Q: What does mBEEF give for Zr replacing Hf (ZrHf) in Nb4HfC3 (P6_3/mmc, #194) (16.7% Zr doping)?
A: The near-Fermi-level density of states (DOS, window half-width ≈ 0.4 eV) is 0.540 states/eV per atom.

Q: What does DFT-HSE06 give for Rh replacing Al (RhAl) in A15 AlNb3 (1-in-8 replacement)?
A: The substitution energy E_sub is -0.88 eV.

Q: What does DFT-PBEsol give for a Ni2PdSi4(10-11) slab (R-3m, #166) (thickness t = 12.6 Å)?
A: The surface energy is 1.57 J m-2.

Q: What does PBEsol+DMFT give for Mn23C6 (Fm-3m, #225)?
A: The max. long-lived d moment (PM state) is 1.088 Bohr magnetons and the maximum instantaneous local moment of a d shell is 2.298 Bohr magnetons.

Q: What does MACE-MPA-0 (machine-learned potential) give for a neutral Cr-on-Hf antisite defect (CrHf) in Cr3WHf2 (R-3m, #166) (pure-element reservoirs, 24-atom supercell)?
A: The formation energy is 1.89 eV.

Q: What does DFT-r2SCAN give for the (110) surface of Hf3Cu (P4/mmm) (6.6 Å film)?
A: The near-Fermi-level density of states (DOS, window half-width ≈ 0.2 eV) is 1.347 states/eV per atom.

Task: estimate the MS-PBEl result for ScLiSi2O6 clinopyroxene (C2/c, #15).
Answer: computed minimum direct energy gap 5.782 eV

Task: estimate the sX-LDA result for a ZnSrBaP2(1 0 0) slab (Cmc2_1, #36) (thickness t = 4.2 Å).
Answer: computed band-gap energy 1.19 eV

Task: estimate the DFT-PBEsol result for ZnYMgCa (F-43m, #216).
Answer: lowest optical phonon frequency at Γ (imaginary shown as negative) 95.00 cm^-1

Q: What does DFT-r2SCAN give for S substituting for O in CuAuO2 (P63/mmc) (1 in 16)?
A: The length of lattice vector a is 3.015 Å, the c is 12.29 Å, the mean distance between the dopant and its 4 nearest neighbours is 2.188 Å and the change in cell volume per atom is 3.261 %.

Task: estimate the PET-OMAD-S (machine-learned potential) result for a neutral Bi-on-In antisite in MgInBi (F-43m) (24-atom cell, from the pure elements).
Answer: formation energy 0.19 eV

Q: What does DFT-HSE06 give for a neutral vacant Al site (VAl) (6-fold site) in Al3InMg2O8 (C2/m, #12) (supercell of 28 atoms)?
A: The computed largest gap near E_F is 3.486 eV, the computed HOMO-LUMO energy gap ΔE_HL is 0.676 eV, the total spin magnetic moment of the cell is 3 Bohr magnetons and the maximum atom-resolved spin moment is 0.656 Bohr magnetons.

Q: What does r²SCAN+SOC give for Au replacing Ir (Au_Ir) (site 2 of 5) in Ir12VHf3 (P4/mmm, #123) (1-in-24 replacement)?
A: The near-Fermi-level density of states (DOS, window half-width ≈ 0.4 eV) is 0.589 states/eV per atom.

Q: What does rVV10 give for a neutral vacant Si site (VSi) (site 5 of 5) in ordered Si0.5Ge0.5 (Imm2, #44) (Ge-rich environment, 32 atoms per supercell) (remark: doubtful: it includes the strain energy of another functional's geometry)?
A: The formation energy is 2.32 eV.

Task: estimate the SCAN+rVV10 result for the (010) surface of TaNb2W2Mo (Amm2) (9.0 Å film).
Answer: near-Fermi-level density of states (DOS, window half-width ≈ 0.2 eV) 0.834 states/eV per atom

Q: What does HSE12s give for MgNiSi (Pnma)?
A: The near-Fermi-level density of states (DOS, window half-width ≈ 0.4 eV) is 0.285 states/eV per atom.